Computed values

[PBEsol (partly with r2SCAN force constants) + T-matrix and Boltzmann transport] 3C-silicon carbide, H replacing C, charge +1, H relaxed off the site, like an interstitial beside a vacancy, no free-carrier scattering, 1e20 defects/cm³ (remark: the same calculation in r2SCAN missed its lab check on dopants that give free carriers; the defect's scattering is probably a little low; may not be converged in the phonon mesh; from a small supercell, whose images affect the defect strongly): lattice thermal conductivity at 200 K = 228 W/(m K), lattice thermal conductivity at 400 K = 138 W/(m K), lattice thermal conductivity at 600 K = 102 W/(m K)